First-principles data

## triclinic MgMnFeS₃ [P1, No. 1]
r2SCAN+rVV10 results
crystal density: 3.85 g cm⁻³
ΔE vs. competing phases: 42 meV atom⁻¹
cohesive energy (E_coh): 4.31 eV atom⁻¹

## orthorhombic TaOsIr [Imm2, No. 44]
r²SCAN results
crystal density: 20.34 g cm⁻³
cohesive energy (E_coh): 7.94 eV atom⁻¹
density of states at the Fermi level: 1.119 per eV per atom